Simulation summary

Hf2GeSi3 (I-4m2, tetragonal) / DFT-r2SCAN / magnetic moment per atom: 0.00 μ_B/atom
CaZnS2O8 (P-4n2, tetragonal) / an estimate of Ce³⁺'s light (r2SCAN+U ΔSCF and a learned potential's force constants, scaled to measurement) / estimated Ce³⁺ 5d→4f emission energy: 3.85 eV
Nb2Mo3O14 (Imm2), (010) surface / r2SCAN+rVV10 (remark: the crystal distorts in a learned potential) / VBM depth below vacuum (semi-local functional): 8.73 eV / semi-local DFT electron affinity (EA): 7.09 eV
SnB6 (tin boride) (R-3m, rhombohedral) / DFT-r2SCAN / computed direct gap Eg^dir: 1.08 eV
YRu5Al7 (Imm2) / DFT-PBEsol / bulk elastic modulus: 164 GPa
Zr3SiO8 (I-42m), interstitial Li / the study of a defect (r2SCAN, against HSE06's band edges, with one trapped carrier's self-interaction removed) / defect formation energy at mid-gap under the most favorable growth conditions: 0.28 eV / E_f(Li_i) at EF = E_VBM + Eg/2 with μ_Li at its elemental value: -0.95 eV
CsNO3 (Pnma), (221) surface / r2SCAN+rVV10 / surface energy σ: 0.25 J/m²
TiMo2 intermetallic (Cmmm, orthorhombic) / DFT-r2SCAN / bulk elastic modulus: 206 GPa